At the RPBE + a Boltzmann size-effect model level, Rh3Y2Ge (R-3m) (averaged over orientations, single crystal with fully diffuse surfaces) (remark: not checked against measurements; its bulk resistivity comes from a calculation that missed its lab check) shows a line resistivity at 295 K (5 nm CD, aspect ratio 1) of 71.2 uOhm cm, a line resistivity at 295 K (10 nm CD, aspect ratio 1) of 52.8 uOhm cm, a line resistivity at 295 K (20 nm CD, aspect ratio 1) of 43.7 uOhm cm and a line resistivity at 295 K (50 nm CD, aspect ratio 1) of 38.5 uOhm cm.

At the ωB97M-V//ωB97X-D3(BJ) level, dissociative electron ionisation of an isolated WOCl4(OH2) molecule into WOCl3(OH2)⁺, atomic chlorine and 2 outgoing electrons (remark: not checked against measurements) shows a thermochemical reaction threshold ΔE(0 K) of 10.57 eV.

At the r2SCAN+rVV10 level, the etch step CF4(g) → CF3 (on 1 O) + F (on 1 Hf) (CF4 breaking its C-F bond) on bare amorphous HfO2 surface (1.19 nm² cell) (remark: one patch of a glass that a learned potential made) shows a fluorine-carbon distance in the transition-state geometry, for the bond that breaks of 2.04 Å and a lower-bound estimate of the imaginary harmonic frequency at the transition state of 270 1/cm.

At the transition-state theory on r2SCAN+rVV10 level, the reaction N-H* + Hf(OtBu)4 → N-Hf(OtBu)3* + tBuOH (Hf(OtBu)4 = tetrakis(tert-butoxo)hafnium) at a full inhibitor layer of butanal (bound by butanal → C4H8O*; 0.9 per nm²) on amorphous Si3N4 with 4.3 NH2 and 4.3 NH per nm² (1.16 nm² cell, gas at 10 Pa) (remark: not checked against measurements; an unconfirmed saddle; its edge-sharing tetrahedra may be unusually reactive; one patch of a glass that a learned potential made; the slab has a lower form; with estimated vibrations) shows a log10 of the backward rate constant (s⁻¹) at 250 °C of 8.1 and a log10 of the reactive sticking probability at 250 °C of -3.5.

According to r2SCAN on r2SCAN+rVV10 geometries, wurtzite AlN with a nitrogen vacancy at a 180° domain wall on the (21-30) plane (an IDB* with a kink every 2½ cells, whose step moves those kinks, at -2% biaxial strain across the polar axis, charge +1, one defect per 81 Å² of wall) (remark: not checked against measurements; uncorrected for its images' field, which can attract the wall) has an energy barrier for the domain wall to step through the defect in the easier direction of 0.775 eV, a barrier to the wall stepping through the defect in the less favorable direction of 0.779 eV, a ΔE_barrier for the DW to pass the defect, overall, easier direction of 1.535 eV and an overall energy barrier for the domain wall to pass the defect, harder direction of 1.569 eV.

According to ωB97M-V//PBE0-D3(BJ), the gas-phase reaction BCl2(NEtMe) → BCl(NEtMe) + Cl (remark: not checked against measurements) has a bond dissociation enthalpy (BDE) at 298 K of 511.8 kJ/mol, a Gibbs free energy change of the reaction at 298 K and 1 bar of 469 kJ/mol, a Gibbs free energy change of the reaction at 500 K and 1 bar of 439 kJ/mol and a Gibbs free energy change of the reaction at 700 K and 1 bar of 410 kJ/mol.

According to DFT-LDA, La-doped wurtzite Al0.75Sc0.25N with La on 16.7% of cation sites ((0001) film at +1% biaxial strain, one quasi-random Al28Sc12La8N48 cell) (remark: the same calculation in HSE06 missed its lab check) has a calculated Eg (counting any defect levels) of 2.12 eV.

According to r2SCAN-D4//ωB97X-D3(BJ), gaseous GeCl3(OSiH3) (name: trichloro(siloxy)germane) (remark: not checked against measurements) has an ionisation energy (vertical) of 10.71 eV, a vertical electron affinity (VEA) of 0.47 eV, an adiabatic electron affinity of 1.94 eV and a VDE (anion) of 3.58 eV.

According to HSE06-D3(BJ)//r2SCAN+rVV10, tetrakis(dimethylamido)hafnium adsorbed on a full inhibitor layer of butylphosphonic acid (bound by BuPO3H2 + OH* → PC4H10O3* + H2O; 5.6 per nm²), less one molecule per cell, on native copper oxide modeled as Cu2O(100) with 5.6 bridging OH nm⁻² (1.43 nm² cell) (remark: not checked against measurements; the reference layer relaxed to a lower form) has a non-dissociative adsorption energy (negative if bound) of -0.73 eV.

According to r2SCAN ΔSCF on r2SCAN+rVV10 geometries, a C atom (in C8H8O2Ru; bonded to O and Ru, and to Cu of the surface; one of 2 alike) of reacted tricarbonyl(1,3-cyclohexadiene)ruthenium (split into C8H8O2Ru (on Cu) and CO (on Cu)) on bare (111)-oriented copper surface (coverage 1.14 per nm²) (remark: its lab check passed, but had no case like this; other products may be lower) has a BE(C 1s) relative to the Fermi edge with single-line experimental calibration of 286.08 eV.

According to ωB97X-D3(BJ), gaseous SbH2Cl⁺ (doublet, rearranged, cation of: chlorodihydridoantimony) has a max. Hirshfeld spin on any one H atom of 0.02 and a Hirshfeld spin density on Cl of 0.04.

According to r2SCAN-D4//ωB97X-D3(BJ), the gas-phase dissociation Ti(NCO)(OMe)3 → Ti(OMe)3 + NCO (remark: not checked against measurements) has an energy required to break the bond at T = 0 K of 4.52 eV.

At the LAK on r2SCAN geometries level, an O atom (bonded to 3 In; to 3 In and 1 Zn without the defect; 3.37 Å from the defect) at an O vacancy holding one H (charge -1; as H on metal; the missing O was bonded to 1 In, 2 Ga and 1 Zn; nearest metals Ga at 1.3 Å, In at 1.7 Å, Zn at 2.7 Å, Ga at 3.1 Å and Zn at 3.3 Å) in amorphous In-Ga-Zn oxide (In:Ga:Zn = 2:1:3) (remark: such values missed their lab check; a learned potential made the glass; metals trap two of the electrons, and in HSE06 such forms are almost never as stable as charge +1) shows a ¹⁷O NMR quadrupolar coupling parameter C_Q of 3.11 MHz.

According to HISS, (O2)_i in a-InZnO (In:Zn = 1:1) (mean over sites beside voids) (remark: a learned potential made the glass; not checked against measurements, and a related check on crystals missed; the sites that gave a value needn't be typical) has a U_eff of 0.41 eV.

According to GGA-PBEsol, sulfur solute at the Σ7 CSL symmetric tilt boundary (321)[-111] in fcc rhodium (one solute atom per 0.81 nm²) (remark: only its sign in r2SCAN was checked against measurements; a lower, rearranged form isn't counted) has a Rice-Wang ΔW_sep per solute, no solute migration to a better surface site after cleavage (< 0 embrittling) of -1.91 eV.

At the r2SCAN+rVV10 level, BaSnO3 in its perovskite form ((110) film at -2% biaxial strain, space group Cmmm) (remark: not checked against measurements; functionals give different space groups) shows a fraction of O character at the top of the valence band of 0.99, a Sn contribution to the conduction band minimum of 0.70 and an O contribution to the conduction band minimum of 0.30.

According to r2SCAN+rVV10, HfCl4 adsorbed on 4H-SiC(0001) surface with each outermost Si atom capped by a single H (0.98 nm² cell) (remark: on the hexagonally stacked one of this polytype's two terraces) has a shortest adsorbate–surface Hf–H distance (Hf of the adsorbate, H of the surface) of 3.38 Å and a net Bader charge on the adsorbed molecule of -0.01 e.

At the r²SCAN level, Bi substituting for Si at the 30° Shockley partial in Si (Fd-3m) (Burgers vector 1/6⟨112⟩, line along ⟨110⟩, glide plane (111), core structure: glide set, with its core atoms paired along the line, one defect per 15.4 Å of line) (remark: not checked against measurements) shows a charge transition level ε(+1/0) at the dislocation core, relative to the bulk VBM of 0.60 eV.

According to PBEsol on r2SCAN geometries, an added Si atom in a-Cu50Ta50 (relaxed from the largest voids, mean over sites) (remark: not checked against measurements; a learned potential made the glass) has a solution energy with respect to elemental bulk Si of -0.80 eV.

According to r2SCAN+rVV10, the etch reaction SrF2(s) + Hacnac(g) → SrF(acnac)(g) + HF(g) (acnac = 4-iminopent-2-en-2-olate) of bulk SrF2 (Fm-3m) has a ΔE_rxn per atom removed (overall reaction) of 4.59 eV.

According to r2SCAN+rVV10, Y–Ce co-doped polar o-phase HfO2 (Pca2_1) with Y on 12.5% and Ce on 6.25% of cation sites, compensated by vacancies on 3.12% of O sites (stress-free, one quasi-random Hf26Y4Ce2O62 cell, single domain, axis 1 the long one and 3 along the polarization as counted from fluorite) (remark: not checked against measurements; the polar phase is strongly distorted) has an elastic modulus C11 of 364 GPa, an elastic modulus C22 of 411 GPa, an elastic modulus C33 of 401 GPa, an elastic modulus C23 of 138 GPa, an elastic modulus C13 of 116 GPa and an elastic modulus C12 of 136 GPa.

According to LC-ωPBE-D3(BJ)/SMD//B3LYP-D4, the cleavage of the Si–C bond in Si(OH)3-CH2SiH3 (model cluster for SiC or SiCO) by aqueous F⁻ (2 further explicit waters, etchant at 1 mol/L, associative path) (remark: this method missed its lab check; the change with temperature is unreliable) has a log10 of the Eyring rate constant per bond (s⁻¹) at 80 °C and 1 M etchant of -8.7.

According to r²SCAN, Ni substituting for Ru at the Σ3 (112)[1-10] symmetric tilt grain boundary in RuAl with the CsCl structure (substituting for Ru 1.3 Å from the boundary plane, one solute atom per 0.87 nm²) (remark: not checked against measurements; the host has moments that may be an artifact) has an impurity segregation energy with respect to a substitutional lattice site in bulk RuAl (negative if bound) of 0.00 eV.

According to r2SCAN+rVV10, Sc-doped wurtzite AlN with Sc on 25% of cation sites, confined to alternate (0001) planes (stress-free, Al36Sc12N48 cell) (remark: the same calculation in HSE06 missed its lab check) has a calculated Eg (counting any defect levels) of 3.93 eV.

According to rev-vdW-DF2, the surface reaction CCO_ads → C2_ads + O_ads on single-crystal Mo(110) (remark: this method missed its lab check) has an Ea from the adsorbed reactant of 0.53 eV.

At the a collision-limit estimate on r2SCAN-D4//PBE0-D3(BJ) level, the gas-phase reaction TaMeF4 → TaMeF3 + F (remark: not checked against measurements) shows a log₁₀ of the upper-bound high-pressure-limit rate coefficient in s⁻¹ at 200 °C of -48.1, a log₁₀ of the upper-bound high-pressure-limit rate coefficient in s⁻¹ at 300 °C of -36.6 and a log₁₀ of the upper-bound high-pressure-limit rate coefficient in s⁻¹ at 400 °C of -28.5.

According to r2SCAN+rVV10//PBE0-D3(BJ), the gas-phase reaction Mo(PhMe)2 → Mo(PhMe) + PhMe (remark: not checked against measurements) has a 298 K enthalpy of reaction of 362.8 kJ/mol.

At the r²SCAN level, an O atom (bonded to 2 Ga and 1 Zn at 1.79 to 2.08 Å) in amorphous In-Ga-Zn oxide (In:Ga:Zn = 1:3:6) (defect-free, quenched sample 2) (remark: such values missed their lab check; a learned potential made the glass) shows a ¹⁷O NMR quadrupolar coupling parameter C_Q of 5.11 MHz and an EFG tensor asymmetry of 0.57.

According to ωB97M(2)//PBE0-D3(BJ), the gas-phase reaction Ta(tBu)Cl4 → TaHCl4 + Me2C=CH2 (remark: not checked against measurements) has a molar enthalpy of reaction, Δ_rH_m, at 298 K of 94.9 kJ/mol.

According to optB88-vdW//rev-vdW-DF2, the deposition of solid Ir from IrH(PF3)4 vapor and 1/4 equiv of HCHO gas with release of 4 PF3, 1/4 CH4 and 1/4 H2O as gases (remark: this method missed its lab check, putting depositions too far uphill) has a reaction energy (electronic) of 1.42 eV, a free energy change of the reaction at 200 °C, 1 bar of each gas of -1.23 eV, a free energy change of the reaction at 300 °C, 1 bar of each gas of -1.74 eV and a free energy change of the reaction at 400 °C, 1 bar of each gas of -2.24 eV.

At the r2SCAN + one-dimensional multiphonon theory with HSE06 coupling level, Ga on the Si site paired with the Si vacancy in zinc blende Si0.5Ge0.5 (an ordered alloy, net spin 0 μB at charge -1 and 1 μB at charge -2) (remark: the same atoms are lower as another defect; the spin is unsure; the pair isn't bound at some charges; from an extrapolated curve; other routes probably dominate; such values missed their lab check badly, and real capture can be far faster) shows an electron capture cross-section σn at 300 K via direct multiphonon emission, defect charge q = -1 before capture of 5.4e-18 cm².

At the rev-vdW-DF2 level, the step in which adsorbed Al(CH3)2Cl and adsorbed CuCl react to give adsorbed Al(CH3)2Cl2 and adsorbed Cu on Al-terminated θ-CuAl2(001) (remark: this method missed its lab check; further bonds break past the saddle) shows an activation energy Ea (reference: reactants adsorbed separately) of 0.55 eV.